orthorhombic Mg6In2Ga (space group Immm) was studied in LDA (remark: doubtful: it includes the strain energy of another functional's geometry), where its formation energy equals -0.11 eV per atom.

A neutral vacant Ag site (site 3 of 3) in monoclinic Mg6Ag5Sn (space group C2/m) (24 atoms per supercell) was studied in AM05, where its density of states within about 0.4 eV of the Fermi level equals 0.303 states/eV per atom.

Within r²SCAN+SOC, Bi substituting for S in PdPt3S4 (space group P42/m) (1 in 16) (remark: doubtful: it includes the strain energy of another functional's geometry) is found to have a substitution energy of 2.73 eV.

A neutral vacant Ti site in orthorhombic TiGeO4 (space group Pmc21) (24 atoms per supercell) was studied in PBEsol+SOC, where its net spin moment of the cell equals 2 μB, its largest spin moment on one atom equals 0.569 μB and its largest orbital moment on one atom, in size equals 0.006 μB.

rhombohedral CdAlAsS (space group R3m) was studied in HSE06, where its computed band gap equals 2.10 eV.

Within r2SCAN, monoclinic Ag4Cu3Ni2 (space group C2/m) is found to have a formation energy of 0.13 eV per atom.

A free-standing 2D crystal of trigonal MnSeF (space group P3m1) (2-layer stack) was studied in r²SCAN+rVV10 (remark: doubtful), where its work function equals 5.61 eV.

orthorhombic Mg2Cd5HgS8 (space group Fmm2) was studied in r2SCAN, where its computed band gap equals 1.71 eV.

A neutral O vacancy (site 3 of 4) in MgMnVP2O8F2 (space group P-1) (30-atom cell, from the pure elements) was studied in r²SCAN+rVV10, where its formation energy equals 4.78 eV.

Within PBEsol, GaAl2N3 (space group Cc) is found to have a volume of 10.8 Å³ per atom.

Within r²SCAN+D3(BJ), a free-standing 2D crystal of orthorhombic Fe2NiTe2 (space group Ibam) (1 ML) is found to have a density of states within about 0.2 eV of the Fermi level of 0.586 states/eV per atom, a spin polarisation near the Fermi level of -28.05 % and a largest spin moment on one atom of 3.121 μB.

Within SevenNet-l3i5 (machine-learned potential), MgAl2B6 (space group P6/mmm) is found to have a lowest optical phonon at the zone centre (negative if imaginary) of -97.63 cm⁻¹.